Relaxed structures from a DFT study of Mo substituting for Al at the Σ5 (310)[001] symmetric tilt grain boundary in L12 Al3Sc

They can include metastable forms and reference structures, such as a clean host or a free molecule. Learned potentials proposed many of the starting structures, and made any amorphous part.

A slab (Al131MoSc44), relaxed in r2SCAN with the first 24 atoms held:
176
Lattice="8.1732 0 0 4.0866 12.923 0 0 0 42.1" pbc="T T F"
Al 3.065 2.261 19.645
Al 7.152 2.261 19.645
Al 3.065 8.894 19.55
Al 7.152 8.894 19.55
Sc 5.108 10.706 20.662
Sc 9.195 10.706 20.662
Al 7.152 12.741 20.888
Al 11.238 12.741 20.888
Sc 5.108 3.992 20.997
Sc 9.195 3.992 20.997
Al 3.065 6.126 21.046
Al 7.152 6.126 21.046
Al 3.065 8.679 22.084
Al 7.152 8.679 22.084
Al 3.065 2.187 22.296
Al 7.152 2.187 22.296
Al 5.108 6.667 22.637
Al 9.195 6.667 22.637
Al 1.022 0.276 22.675
Al 5.108 0.276 22.675
Al 3.065 4.716 23.289
Al 7.152 4.716 23.289
Sc 7.152 11.261 23.374
Sc 11.238 11.261 23.374
Al 9.197 6.64 6.495
Al 5.107 6.707 6.564
Sc 3.035 8.864 6.766
Sc 7.182 8.865 6.764
Al 9.189 4.227 7.451
Al 5.109 4.269 7.514
Al 5.109 10.729 7.682
Al 9.195 10.8 7.722
Al 7.125 12.482 8.071
Al 11.265 12.48 8.073
Al 3.022 6.3 8.2
Al 7.195 6.302 8.199
Sc 1.022 1.606 8.633
Sc 5.109 1.635 8.622
Mo 9.195 8.289 8.688
Al 5.105 8.196 8.838
Al 3.057 3.623 9.288
Al 7.159 3.622 9.286
Al 7.188 10.023 9.441
Al 11.202 10.022 9.438
Sc 5.108 5.588 10.147
Sc 9.195 5.576 10.123
Al 5.108 11.988 10.081
Al 9.194 12.037 10.099
Al 3.067 1.028 10.624
Al 7.151 1.028 10.625
Al 2.999 7.545 10.658
Al 7.218 7.546 10.659
Al 1.022 2.969 11.29
Al 5.109 2.972 11.301
Sc 5.109 9.413 11.468
Sc 9.196 9.447 11.453
Al 3.061 4.901 12.007
Al 7.157 4.901 12.007
Al 7.149 11.38 11.994
Al 11.243 11.38 11.993
Sc 1.023 0.387 12.608
Sc 5.108 0.397 12.62
Al 5.11 6.844 12.692
Al 9.196 6.842 12.702
Al 3.064 2.333 13.261
Al 7.153 2.333 13.262
Al 3.063 8.78 13.344
Al 7.153 8.779 13.344
Sc 5.109 4.269 13.958
Sc 9.196 4.258 13.964
Al 5.109 10.737 13.972
Al 9.196 10.739 13.973
Al 3.065 6.198 14.624
Al 7.153 6.198 14.625
Al 7.152 12.677 14.577
Al 11.239 12.677 14.578
Al 1.022 1.684 15.213
Al 5.108 1.689 15.215
Sc 5.109 8.146 15.279
Sc 9.196 8.146 15.29
Al 3.067 3.634 15.898
Al 7.151 3.634 15.898
Al 7.153 10.087 15.925
Al 11.238 10.088 15.925
Sc 5.109 12.043 16.527
Sc 9.195 12.043 16.529
Al 5.108 5.569 16.607
Al 9.196 5.568 16.607
Al 3.065 1.034 17.15
Al 7.151 1.034 17.15
Al 3.067 7.462 17.224
Al 7.15 7.461 17.224
Sc 1.022 2.968 17.765
Sc 5.109 2.968 17.766
Al 5.109 9.494 17.874
Al 9.195 9.496 17.875
Al 7.152 11.412 18.505
Al 11.239 11.412 18.505
Al 3.066 4.866 18.622
Al 7.152 4.867 18.623
Al 1.022 0.453 19.176
Al 5.109 0.454 19.176
Sc 5.109 6.912 19.228
Sc 9.195 6.911 19.225
Al 1.021 2.922 23.929
Al 5.107 2.922 23.93
Al 5.109 9.308 23.863
Al 9.196 9.308 23.864
Sc 3.065 7.354 24.644
Sc 7.151 7.353 24.644
Al 3.064 0.915 24.687
Al 7.15 0.915 24.687
Al 5.108 5.429 25.287
Al 9.194 5.429 25.287
Al 5.109 11.904 25.281
Al 9.196 11.904 25.281
Al 7.152 9.945 25.919
Al 11.238 9.945 25.919
Sc 3.063 3.515 25.959
Sc 7.15 3.515 25.959
Al 1.02 1.564 26.587
Al 5.107 1.564 26.587
Al 5.108 8.012 26.576
Al 9.195 8.012 26.576
Al 3.064 6.079 27.248
Al 7.15 6.079 27.248
Sc 7.152 12.541 27.222
Sc 11.239 12.541 27.222
Al 5.107 4.146 27.904
Al 9.193 4.146 27.904
Al 5.108 10.597 27.869
Al 9.194 10.597 27.869
Al 3.064 2.208 28.545
Al 7.151 2.208 28.545
Sc 3.065 8.655 28.533
Sc 7.151 8.655 28.533
Al 1.022 0.277 29.17
Al 5.109 0.277 29.17
Al 5.108 6.727 29.181
Al 9.194 6.727 29.181
Al 7.152 11.25 29.813
Al 11.239 11.25 29.813
Sc 3.064 4.791 29.867
Sc 7.151 4.791 29.867
Al 1.022 2.849 30.499
Al 5.109 2.849 30.499
Al 5.108 9.301 30.47
Al 9.194 9.301 30.47
Sc 3.065 0.907 31.115
Sc 7.152 0.907 31.115
Al 3.065 7.376 31.182
Al 7.151 7.376 31.182
Al 5.109 11.906 31.744
Al 9.195 11.906 31.744
Al 5.108 5.422 31.835
Al 9.195 5.422 31.835
Sc 7.152 9.973 32.37
Sc 11.239 9.973 32.37
Al 3.064 3.471 32.479
Al 7.151 3.471 32.479
Al 1.022 1.52 33.118
Al 5.108 1.52 33.118
Al 5.107 8.034 33.091
Al 9.194 8.034 33.09
Sc 3.064 6.076 33.78
Sc 7.151 6.076 33.78
Al 7.152 12.476 33.858
Al 11.238 12.476 33.858
Al 5.108 4.102 34.298
Al 9.195 4.102 34.298
Al 5.11 10.725 34.256
Al 9.197 10.725 34.256
Sc 3.064 2.188 35.086
Sc 7.151 2.188 35.086
Al 1.02 0.212 35.594
Al 5.106 0.212 35.594
